DFT results

compound & symmetry & case & method & remark & substitutional energy [eV] \\
\hline
SnZnSb$_{2}$ & #122 & Pb on the Zn site (PbZn), 1 in 10 & PBEsol & doubtful & 0.99 \\